Crystal; Case; Functional; Remark; Result
amorphous Si46N32C26H28 (SiCN:H, [H] = 21 at.%); reaction Si-H + HCl → Si-Cl + H2 of one molecule with one Si-H bond, single typical site, bond length 1.49 Å, target Si coordination: 1 H, 1 N, 2 C, leaving H coordination: 1 Si; transition-state theory on r2SCAN+rVV10; "not checked against measurements; the glass is a bond-switching model; other bonds change too; this glass's gap and easiest reactions may be those of defects; no tunnelling or back reaction"; "log10 of the rate constant in s⁻¹ (once the molecule is beside the bond, 400 °C) 8.8; log10 of the rate per bond in s⁻¹ (in equilibrium with the gas at 1 bar, 400 °C) -4.5; log10 of the rate constant in s⁻¹ (once the molecule is beside the bond, 900 °C) 10.4; log10 of the rate per bond in s⁻¹ (in equilibrium with the gas at 1 bar, 900 °C) -0.2"
migration of the Si atom deeper into Rh at its (111) surface; silicon at 1.8 atoms/nm², surface-to-subsurface, from the lowest-energy surface site to the lowest-energy site 2.15–4.3 Å deep; RPBE + harmonic transition-state theory on rescaled rev-vdW-DF2 geometries and vibrations; "not checked against measurements; the saddle leads to a state with a displaced host atom"; "log10 of the rate constant in s⁻¹ (200 °C) -14.8; log10 of the rate constant in s⁻¹ (300 °C) -10.0; log10 of the rate constant in s⁻¹ (400 °C) -6.6"
migration of the O atom deeper into Ru at its (10-11) surface; 15.1 oxygen adatoms per square nanometer (10 per cell), all left on the surface but the most weakly bound, which moves from its best buried site no deeper than 2.15 Å to its best site 2.15 to 4.3 Å deep; BEEF-vdW + harmonic transition-state theory on rescaled rev-vdW-DF2 geometries and vibrations; not checked against measurements; "log10 of the rate constant in s⁻¹ (200 °C) -9.8; log10 of the rate constant in s⁻¹ (300 °C) -5.8; log10 of the rate constant in s⁻¹ (400 °C) -2.9"
O migration (outward) at NbSi2(10-12) (Si termination); absorbed O (up to 2.15 Å deep) to adsorbed, each in its lowest-energy site, 1.0 atoms/nm²; rev-vdW-DF2 + harmonic transition-state theory; "not checked against measurements; the saddle leads to a state with a displaced host atom"; "log10 of the rate constant in s⁻¹ (200 °C) 10.7; log10 of the rate constant in s⁻¹ (300 °C) 11.1; log10 of the rate constant in s⁻¹ (400 °C) 11.4"
inward diffusion of F at the Ir(111) surface; 1.7 F atoms/nm², from its most stable site on the surface to that 2.15 to 4.3 Å deep; r2SCAN+rVV10 + harmonic transition-state theory on rescaled rev-vdW-DF2 geometries and vibrations; "not checked against measurements; the saddle leads to a state with a displaced host atom"; "log10 of the rate constant in s⁻¹ (200 °C) -61.0; log10 of the rate constant in s⁻¹ (300 °C) -48.2; log10 of the rate constant in s⁻¹ (400 °C) -39.3"
non-crystalline SrTiO3; reaction Ti-O + NH3 → Ti-NH2 + H-O of one molecule with one Ti-O bond, Ti–O scission at a site chosen as representative, 1.78 Å bond, target Ti bound to 4 O, leaving-group O shared by 1 Ti and 3 Sr at 99°, 108° and 133° to the cleaved bond; transition-state theory on r2SCAN+rVV10; "not checked against measurements; a learned potential made the glass; other bonds change too; may be several orders of magnitude too high; the search is unsure in glasses with a metal; includes the molecule's move from another atom, where it may react more easily; the attacked bond doesn't fully break; no tunnelling or back reaction"; log10 of the rate constant in s⁻¹ (once the molecule is beside the bond, 25 °C) -11.3
B diffusion toward the bulk at the Al-terminated NiAl(100) surface; B at 1.5 at./nm², from its strongest binding site on the surface to its strongest within 2.15 Å below it; rev-vdW-DF2 + harmonic transition-state theory; "not checked against measurements; the saddle leads to a state with a displaced host atom"; "log10 of the rate constant in s⁻¹ (200 °C) -9.9; log10 of the rate constant in s⁻¹ (300 °C) -5.9; log10 of the rate constant in s⁻¹ (400 °C) -3.1"
amorphous GeO2; reaction Ge-O + NH3 → Ge-NH2 + H-O of one molecule with one Ge-O bond, at one 1.76 Å bond picked as typical, with the attacked Ge bonded to O at 1.74, O at 1.75, O at 1.76 and O at 1.77 Å, and the leaving O to 2 Ge at an angle of 126° to the bond; transition-state theory on r2SCAN+rVV10; "not checked against measurements; a learned potential made the glass; other bonds change too; may be several orders of magnitude too high; the highest of 2 saddles; includes the molecule's move from another atom, where it may react more easily; rough, as the saddle's unstable mode wasn't resolved; the attacked bond doesn't fully break; a higher saddle may lie on the way; no tunnelling or back reaction"; log10 of the rate constant in s⁻¹ (once the molecule is beside the bond, 25 °C) -17.1
O diffusion from a deeper to a shallower site at Al/Co-terminated CoAl(110); 3 O adatoms per cell (4.4 nm⁻²), the most weakly bound one resurfacing from its preferred site at most 2.15 Å deep to its preferred surface site while the rest remain adsorbed; r2SCAN+rVV10 + harmonic transition-state theory on rescaled rev-vdW-DF2 geometries and vibrations; "not checked against measurements; the slab may have a lower magnetic state; a lower route may have been missed; the saddle leads to a state with another adatom moved"; "log10 of the rate constant in s⁻¹ (200 °C) 5.5; log10 of the rate constant in s⁻¹ (300 °C) 6.8; log10 of the rate constant in s⁻¹ (400 °C) 7.7"
non-crystalline Hf2Si2O5N2; reaction Hf-O + NH3 → Hf-NH2 + H-O of one molecule with one Hf-O bond, single representative site, Hf-O length 2.03 Å, attacked Hf coordination 5 O + 1 N, leaving O coordination 1 Si + 2 Hf, angles at O of 84 and 131 deg to the bond; transition-state theory on r2SCAN+rVV10; "not checked against measurements; a learned potential made the glass; other bonds change too; may be several orders of magnitude too high; the search is unsure in glasses with a metal; includes the molecule's move from another atom, where it may react more easily; the attacked bond doesn't fully break; no tunnelling or back reaction"; log10 of the rate constant in s⁻¹ (once the molecule is beside the bond, 25 °C) -14.9
a-SiBCN (8 at.% H, Si28B24N54C8H10 supercell); reaction B-C + CH3OH → B-OCH3 + H-C of one molecule with one B-C bond, cleavage of one 1.53 Å bond selected for a low-lying TS, attacked B coordinated to 2 N and 1 C, departing C to 2 B and 2 Si at 86°, 113° and 129° relative to the cleaved bond; transition-state theory on r2SCAN+rVV10; "not checked against measurements; the glass is a bond-switching model; this glass's gap and easiest reactions may be those of defects; may be several orders of magnitude too high; no tunnelling or back reaction"; "log10 of the rate constant in s⁻¹ (once the molecule is beside the bond, 25 °C) -11.8; log10 of the rate per bond in s⁻¹ (in equilibrium with the gas at 1 bar, 25 °C) -12.8"
S diffusion from a deeper to a shallower site at Al/Rh-terminated RhAl(110); 1.3 S atoms/nm² coverage, out of the favoured site 2.15 to 4.3 Å below the surface into the favoured surface site; BEEF-vdW + harmonic transition-state theory on rescaled rev-vdW-DF2 geometries and vibrations; "not checked against measurements; metastable, as a structure with a displaced host atom lies lower; the saddle leads to a state with a displaced host atom"; "log10 of the rate constant in s⁻¹ (200 °C) 11.9; log10 of the rate constant in s⁻¹ (300 °C) 12.1; log10 of the rate constant in s⁻¹ (400 °C) 12.2"